According to DFT-PBEsol, Fe3Co3Ni2 (Pmmm) has a density of electronic states g(E) within roughly 0.2 eV on either side of the Fermi level of 0.913 states/eV per atom and a largest single-site spin moment (m_max) of 2.626 Bohr magnetons.

At the DFT-PBE level, magnetite (Fe3O4) (remark: not the ground state) shows an enthalpy of formation of -1.1 eV/atom. Experiment gives it a formation enthalpy of -1118 kJ/mol, or -1.655 eV/atom (magnetite, 298 K).

According to PET-OMat-S (machine-learned potential), TaNi3GeSi3 (Pm) has a cell volume per atom of 14 A^3/atom.

According to r2SCAN+rVV10, TaWS2Se2 (P3m1) (-0.75% biaxial strain in the (0001) plane) has a strain along the (0001) plane normal of 0.280 %.

At the DFT-r2SCAN level, Ti3Nb3Al2C4 (P3m1, No. 156) shows a density of 5.546 g/cm^3, an average nearest-neighbor distance ⟨d_NN⟩ of 2.261 angstrom, a cell parameter a of 3.110 angstrom, a lattice constant c of 18.75 angstrom and a d_avg (Nb site to first-shell neighbours) of 2.199 angstrom.

According to GFN1-xTB (tight binding), Al4P2AsSb (Pmm2, No. 25) (pressurized to 6 GPa) has a cell volume per atom of 21 A^3/atom.

At the HSE06@PBE level, sphalerite (ZnS) (under uniaxial strain of -0.5% in the [110] direction) shows a computed minimum direct energy gap of 3.143 eV. As measured, unstrained ZnS (zincblende, F-43m) has a band gap of 3.8 eV (direct).

At the DFT-PBEsol level, CuO (F-43m, No. 216) shows a compression modulus of 159 GPa.

At the DFT (LDA) level, LaTaCoAu (Amm2, No. 38) shows a computed band-gap energy of 0.0 eV.

At the optB88-vdW level, Si2CGe (P-4m2, No. 115) shows a density of electronic states g(E) within roughly 0.2 eV on either side of the Fermi level of 0.044 states/eV per atom.

According to DFT-PBEsol, Sr3TiMoO7 (I4mm, No. 107) (uniaxial strain ∥ [100]: +1.6%, transverse dimensions constant) has a density of electronic states g(E) within roughly 0.4 eV on either side of the Fermi level of 0.230 states/eV per atom, an energy difference ΔE with respect to the unstrained lattice of 2.955 meV atom⁻¹ and a longitudinal stress in uniaxial tension (+) or compression (−) of 4.802 GPa.

At the WC level, spinel Co2TiO4 (Fd-3m, No. 227) shows a computed band-gap energy of 0.0 eV.